Computed values

## periclase (MgO), magnesium–oxygen divacancy, charge 0, atom: Mg with 5 O at 1.96 to 2.06 Å, 2.3 Å from the defect
PBEsol ΔSCF on r2SCAN geometries results
remark: such values missed their lab check, which had only other elements; the frozen core may make Mg's shifts 10 to 20% too large
change in magnesium 2p binding energy from its perfect-crystal value: 0.44 eV